DFT results

compound  system  functional  remark  result
bare TiN(100) surface  tricarbonyl(2,3-dimethylbutadiene)ruthenium adsorbed on a full inhibitor layer of ethanol (bound by EtOH → C2H5O* + ½ H2; 6.7 per nm²), less one molecule per cell,, surface cell area 1.78 nm²  transition-state theory on optB88-vdW//r²SCAN+rVV10  not checked against measurements; its electronic state is in doubt; with estimated vibrations  log10 of the molecular desorption rate constant in s⁻¹ at 150 °C 10.5; log10 of the molecular desorption rate constant in s⁻¹ at 250 °C 12.0; log10 of the molecular desorption rate constant in s⁻¹ at 350 °C 13.1
bare Cu(111)  MoO2Cl2 adsorbed on a full inhibitor layer of acetic acid (bound by AcOH → C2H3O2* + ½ H2; 6.7 per nm²), 1.48 nm² cell  transition-state theory on r²SCAN+rVV10  not checked against measurements; with estimated vibrations  log10 of the molecular desorption rate constant in s⁻¹ at 250 °C 12.6
a-Si₃N₄ with 4.3 NH₂/nm² and 4.3 NH/nm²  MoO2Cl2 adsorbed on a full inhibitor layer of trichloro(propyl)silane (bound by Si(nPr)Cl3 + H* → SiC3H7Cl2* + HCl; 2.6 per nm²), surface cell area 1.16 nm²  transition-state theory on r²SCAN+rVV10  not checked against measurements; one patch of a glass that a learned potential made; the slab has a lower form; with estimated vibrations  log10 of the molecular desorption rate constant in s⁻¹ at 250 °C 12.4
bare tungsten(110)  tetraisopropoxohafnium adsorbed on a full inhibitor layer of acetylacetone (enol) (bound by Hacac → C5H7O2* + ½ H2; 2.7 per nm²), surface cell area 1.48 nm²  transition-state theory on rev-vdW-DF2//r²SCAN+rVV10  not checked against measurements; with estimated vibrations  log10 of the molecular desorption rate constant in s⁻¹ at 150 °C 12.2
a-SiO₂ with a surface OH coverage of 4.1 per nm²  MoCl5 adsorbed on a full inhibitor layer of methanesulfonic acid (bound by MeSO3H + OH* → CH3SO3* + H2O; 3.4 per nm²), surface cell area 1.45 nm²  transition-state theory on rev-vdW-DF2//r²SCAN+rVV10  not checked against measurements; one patch of a glass that a learned potential made; the slab has a lower form; with estimated vibrations  log10 of the molecular desorption rate constant in s⁻¹ at 250 °C 12.3
Si(100) (2×1) reconstructed surface with every dimer atom capped by one H  bis(cyclopentadienyl)dimethylhafnium adsorbed, surface cell area 1.18 nm²  transition-state theory on r²SCAN+rVV10  not checked against measurements  log10 of the molecular desorption rate constant in s⁻¹ at 150 °C 12.4
a-TiO₂ with a surface OH coverage of 4.1 per nm²  tricarbonyl(trimethylenemethane)ruthenium adsorbed on a full inhibitor layer of pyridine (bound by pyridine + H* → C5H6N*; 1.4 per nm²), less one molecule per cell,, surface cell area 1.46 nm²  transition-state theory on rev-vdW-DF2//r²SCAN+rVV10  not checked against measurements; one patch of a glass that a learned potential made; with estimated vibrations  log10 of the molecular desorption rate constant in s⁻¹ at 150 °C 12.2
Si₀.₅Ge₀.₅(100)-(2×1) with the dangling bond of each dimer atom saturated by one H  Mo(CO)6 adsorbed, surface cell area 1.22 nm²  transition-state theory on ωB97M-V//r²SCAN+rVV10  not checked against measurements; one random arrangement of the alloy  log10 of the molecular desorption rate constant in s⁻¹ at 150 °C 11.7; log10 of the molecular desorption rate constant in s⁻¹ at 250 °C 12.7
a-HfO₂ with a surface OH coverage of 6.7 per nm²  (cyclopentadienyl)tris(dimethylamido)hafnium adsorbed on a full inhibitor layer of trimethoxy(propyl)silane (bound by Si(nPr)(OMe)3 + H* → SiC5H13O2* + CH4O; 2.5 per nm²), surface cell area 1.19 nm²  transition-state theory on ωB97M-V//r²SCAN+rVV10  not checked against measurements; one patch of a glass that a learned potential made; with estimated vibrations  log10 of the molecular desorption rate constant in s⁻¹ at 150 °C 10.6; log10 of the molecular desorption rate constant in s⁻¹ at 250 °C 12.3
amorphous Al2O3 with 7.2 OH per nm²  tricarbonyl(cycloheptatriene)molybdenum adsorbed on a full inhibitor layer of acetylacetone (enol) (bound by Hacac + OH* → C5H7O2* + H2O; 3.6 per nm²), less one molecule per cell,, 1.11 nm² cell  transition-state theory on rev-vdW-DF2//r²SCAN+rVV10  not checked against measurements; one patch of a glass that a learned potential made; the slab has a lower form; with estimated vibrations  log10 of the molecular desorption rate constant in s⁻¹ at 150 °C 11.9
a-Ta₂O₅ with a surface OH coverage of 4.7 per nm²  MoCl5 adsorbed on a full inhibitor layer of butylphosphonic acid (bound by BuPO3H2 + OH* → PC4H10O3* + H2O; 4.7 per nm²), surface cell area 1.27 nm²  transition-state theory on rev-vdW-DF2//r²SCAN+rVV10  not checked against measurements; one patch of a glass that a learned potential made; the slab has a lower form; with estimated vibrations  log10 of the molecular desorption rate constant in s⁻¹ at 250 °C 12.7
amorphous WO3 with 4.1 OH per nm² (a model of tungsten's native oxide)  (dimethylamino)trimethylsilane adsorbed, 1.46 nm² cell  transition-state theory on rev-vdW-DF2//r²SCAN+rVV10  not checked against measurements; one patch of a glass that a learned potential made  log10 of the molecular desorption rate constant in s⁻¹ at 150 °C 12.9